Computed values

amorphous SiO₂ surface with an OH density of 4.1 nm⁻², reaction [C2H5O]* + MoF6 → F* + [C2H5O]MoF5 at a full inhibitor layer of ethanol (bound by EtOH + OH* → C2H5O* + H2O; 3.4 per nm²), less one molecule per cell,, 1.45 nm² supercell | r2SCAN+rVV10 (remark: one patch of a glass that a learned potential made; the slab has a lower form) | r‡(Mo–O) for the reacting atoms: 2.12 Å | r‡(F–Si) for the reacting atoms: 1.95 Å | r‡(Mo–F) for the reacting atoms: 2.05 Å | r‡(O–Si) for the reacting atoms: 1.82 Å
uncovered (0001) face of ruthenium, C atom (in C2H5N; bonded to 3 H and N) of the adsorbed product of the step NMe2* → MeN=CH2* + H* (earlier: NMe2 is adsorbed alone), areal coverage of 0.99 per square nanometer | r2SCAN ΔSCF on r2SCAN+rVV10 geometries (remark: not checked against measurements; the product may have lower forms) | core-level C 1s binding-energy shift (relative to C bonded to 3 H and N in gaseous HNMe2, after adding the adsorbate-free surface's work function): -1.41 eV | initial-state part of the C 1s shift (relative to C bonded to 3 H and N in gaseous HNMe2, after adding the adsorbate-free surface's work function): 1.40 eV | final-state (screening) part of the C 1s shift (relative to C bonded to 3 H and N in gaseous HNMe2, after adding the adsorbate-free surface's work function): -2.81 eV
Mo (molybdenum) (No. 229), free-standing (110) slab, 2.9 nm thick,, 13 layers of atoms, upper face decorated with ordered hydrogen adatoms at an areal density of 7.1 nm⁻² | PBEsol on rescaled r2SCAN geometries (remark: this method missed its lab check on elements' work functions) | average work function of the top and bottom surfaces: 4.66 eV
HfO₂ (hafnium dioxide), PKA on the O sublattice, monoclinic baddeleyite structure, axes a < b < c, β = 99°, bonded to 4 Hf, 192-atom cell at 0 K, kicked along [0.17 -1 0.28], 30° from pointing at a bonded neighbour, on a line that passes 1.1 Å from the Hf atom 1.9 Å ahead, one trajectory after a recoil of 35.7 eV | r2SCAN molecular dynamics | instantaneous KE of the primary recoil (t = 27.34 fs): 0.14 eV | instantaneous KE of the primary recoil (t = 41.64 fs): 2.06 eV | instantaneous KE of the primary recoil (t = 61.53 fs): 1.19 eV | instantaneous KE of the primary recoil (t = 93.53 fs): 0.37 eV | instantaneous KE of the primary recoil (t = 139.62 fs): 0.62 eV | instantaneous KE of the primary recoil (t = 208.91 fs): 0.16 eV
a-InGaZnO₄ at a low density of 5.24 g/cm³, O atom (neighbours Ga at 1.78 Å (which has 4 O), Ga at 1.88 Å (5 O), Zn at 2.01 Å (4 O); 2.55 Å from the defect) at an O vacancy holding one H (charge -1; as H on metal; the missing O was bonded to 1 Ga and 2 Zn; nearest metals Zn at 1.6 Å, Ga at 1.7 Å, Zn at 2.1 Å, Zn at 2.8 Å and Zn at 3.7 Å) | r2SCAN (remark: such values missed their lab check; a learned potential made the glass; it may ionize in a larger cell; metals trap two of the electrons, and in HSE06 such forms are almost never as stable as charge +1; the sign means little, as η is near 1) | electric quadrupole coupling constant C_Q of the O-17 nucleus: 3.72 MHz | quadrupolar asymmetry parameter ηQ: 0.87
clean (110) facet of W, reaction HfCp(NMe2)3 → C11H22HfN3* + H* (by C-H scission; HfCp(NMe2)3 = (cyclopentadienyl)tris(dimethylamido)hafnium) at a full inhibitor layer of 1,3-dimethylimidazol-2-ylidene (bound by IMe → C5H7N2* + ½ H2; 3.4 per nm²), less one molecule per cell,, at a gas pressure of 10 Pa, in a 1.48 nm² simulation cell | transition-state theory on rev-vdW-DF2//r2SCAN+rVV10 (remark: not checked against measurements; with estimated vibrations) | log10 of the rate constant of the reverse reaction in s⁻¹ at 250 °C: 3.0 | base-10 logarithm of the reactive sticking coefficient, 250 °C: -6.2
a free-standing (-111) film of 6 cation layers cut from monoclinic (P21/c) HfO2, bare, doped with 2 Gd for Hf and 1 O vacancy per 44 Å² cell, dopants in the second cation layer | PBEsol on r2SCAN+rVV10 geometries (remark: the same calculation in r2SCAN+rVV10 missed its lab check) | E_seg relative to the slab center (negative favors segregation): -0.347 eV per Gd
clean In₂O₃(111) surface of the bixbyite phase, ligand transfer O* + Hacac → O-H* + acac*, which hands acac to a top In atom (originally bonded to 5 O), 1.78 nm² surface cell | HSE06-D3(BJ)//r2SCAN+rVV10 (remark: not checked against measurements) | activation energy from the adsorbed state: 0.25 eV | transition-state energy relative to the separated reactants: -1.15 eV | reverse activation energy: 0.68 eV | highest overall barrier between any state and a later state on the energy profile: 0.25 eV
H-covered Si(001)-2×1, strained by −1.5% in its plane, reaction H* + H* → H2(g) (recombinative desorption) with one atom from each of two neighbouring top atoms that aren't dimerised (SiH-H and SiH-H), 2.29 nm² cell | transition-state theory on HSE06-D3(BJ)//r2SCAN+rVV10 (remark: r2SCAN+rVV10 missed its lab check on barriers; a lower path may exist) | log10 of the rate constant in s⁻¹ at 400 °C: -5.8 | log10 of the rate constant in s⁻¹ at 600 °C: -1.4 | log10 of the rate constant in s⁻¹ at 800 °C: 1.4 | log10 of the rate constant in s⁻¹ at 1000 °C: 3.3